- gas-phase electron-impact dissociative ionization e + GeH(NH$_{2}$)$_{2}$ → Ge(NH$_{2}$)$_{2}$⁺ + H + 2e: CCSD(T)//ωB97X-D3(BJ) (remark: not checked against measurements) thermodynamic threshold (T = 0 K) 9.89 eV
- perovskite CaHfO3, (111) film at +2% biaxial strain, space group P21/c, pseudocubic axes a ≤ b ≤ c: PBEsol on r²SCAN+rVV10 geometries (remark: this method missed its lab check) ε$_{∞}$ along a 4.45, ion-clamped dielectric constant along b 4.45, electronic (ion-clamped) permittivity along c 4.41